First-principles data

Pb4TaSe2 [P-3m1, #164]
functional: r²SCAN+rVV10
plasma frequency maximized over polarization directions: 6.44 eV
plasma frequency spread Δω_p (max − min): 3.19 eV